Simulation summary

InBiO4 in P2/c | PBEsol | frequency of the lowest Γ-point optical mode (negative values denote imaginary frequencies): 99.17 cm⁻¹
Ba2NaO3 in Immm | HSE06 | D(E) averaged from about 0.2 eV below to about 0.2 eV above E_F: 0.873 states/eV per atom
CsAgSnCl6 in P312 | PBEsol (remark: doubtful) | m_h* (harmonic average over directions): 5.052 m0
TiFe2Sn in Fm-3m, keeping the TiRu2Sn lattice | PBEsol (remark: doubtful) | D(E) averaged from about 0.2 eV below to about 0.2 eV above E_F: 1.212 states/eV per atom | mean magnitude of the group velocity on the Fermi surface: 2.232 10⁵ m/s | spin polarization near the Fermi level: -31.02 % | largest local spin magnetic moment μ_spin: 1.537 μB
Co2CrSe4 in P-42m, on the lattice of Co2CrS4 | vdW-DF-cx | magnetization M: 0.23 μB/atom
Cs2SnF6 in P-3m1 | PBEsol | frequency of the lowest Γ-point optical mode (negative values denote imaginary frequencies): 49.96 cm⁻¹ | average ε_∞: 2.322 | directionally averaged long-wavelength refractive index: 1.524 | birefringence Δn (n_e − n_o): -0.023
NbRhCu4 in F-43m | HSE06 | calculated electronic band gap: 0.00 eV
LaSc3GaN5 in R3m | PET-OMat-S (machine-learned potential) | shear modulus (VRH average): 47.01 GPa | Young's modulus (Voigt–Reuss–Hill average): 129.1 GPa | C11: 281.6 GPa | C12: 128.0 GPa | C13: 86.24 GPa | C33: 357.4 GPa
Heusler MnFe2Si, -1.6% (110) biaxial strain | r2SCAN | frequency of the lowest Γ-point optical mode (negative values denote imaginary frequencies): 274.2 cm⁻¹
TiIrRh2 in P4/mmm | r2SCAN | volume: 14.1 Å³ per atom
Ca2Ru4Ge2AsP in Amm2 | LDA | calculated electronic band gap: 0.00 eV
B2PN in R3m | LDA | ΔH_f: -0.43 eV/atom